DFT results

Formula & Symmetry & Case & Theory & Remark & Result \\
\hline
Y2Ga3N5 & R-3m & - & MACE-MPA-0 (machine-learned potential) & - & lowest optical phonon at the zone centre (negative if imaginary) -183.8 cm⁻¹ \\
LaSi2TaO8 & I-4m2 & - & MACE-MPA-0 (machine-learned potential) & - & lowest optical phonon at the zone centre (negative if imaginary) 110.4 cm⁻¹ \\
ordered SnCdSe1.5Te0.5 & Pmmm & - & PET-OMat-S (machine-learned potential) & - & lowest optical phonon at the zone centre (negative if imaginary) -38.39 cm⁻¹ \\
Ca3ZnS4 & Pm-3m & - & PBEsol & - & lowest optical phonon at the zone centre (negative if imaginary) -136.5 cm⁻¹ \\
NiAs-type PtSn & P63/mmc & - & optB88-vdW & - & lowest optical phonon at the zone centre (negative if imaginary) 63.59 cm⁻¹ \\
gallium-I & - & -2.4% strain along the [010] axis, no transverse cell relaxation & MACE-MPA-0 (machine-learned potential) & - & lowest optical phonon at the zone centre (negative if imaginary) 65.46 cm⁻¹ \\
ordered AlP0.6As0.4 & R3m & - & PET-OMat-S (machine-learned potential) & - & lowest optical phonon at the zone centre (negative if imaginary) 57.63 cm⁻¹ \\
HfGeSi2O8 & P3m1 & - & PET-OMat-S (machine-learned potential) & - & lowest optical phonon at the zone centre (negative if imaginary) -122.7 cm⁻¹ \\
RuCoRh & I4mm & - & PET-OMat-S (machine-learned potential) & - & lowest optical phonon at the zone centre (negative if imaginary) 149.3 cm⁻¹ \\
Li3NbS4 & P-43m & +2.25% biaxial (001) strain at constant perpendicular cell length & optB88-vdW & - & lowest optical phonon at the zone centre (negative if imaginary) 97.72 cm⁻¹ \\
ThGa2 & I4_1/amd & biaxially strained by +1.6% in the (001) plane & r2SCAN & - & lowest optical phonon at the zone centre (negative if imaginary) 52.31 cm⁻¹ \\
ordered Ge0.75Si0.25 & P-3m1 & biaxially strained by +1% in the (11-20) plane & LDA & - & lowest optical phonon at the zone centre (negative if imaginary) 50.79 cm⁻¹ \\
RbMg2AsS & I-4m2 & using the RbCd2AsS cell parameters & PBE & - & lowest optical phonon at the zone centre (negative if imaginary) 39.66 cm⁻¹ \\
NaZnSn & P6_3/mmc & - & SevenNet-0 (machine-learned potential) & doubtful: it relaxed to a cell whose proportions differ from the given one's by over 8% & lowest optical phonon at the zone centre (negative if imaginary) -58.48 cm⁻¹ \\
AgCuIn4 & I422 & - & PET-MAD-S 1.6 (machine-learned potential) & - & lowest optical phonon at the zone centre (negative if imaginary) 48.72 cm⁻¹ \\
GaAl5N6 & P31m & - & PBE & - & lowest optical phonon at the zone centre (negative if imaginary) 202.4 cm⁻¹; mean electronic relative permittivity 4.739; long-wavelength refractive index (mean over directions) 2.177; birefringence (extraordinary less ordinary index) 0.046 \\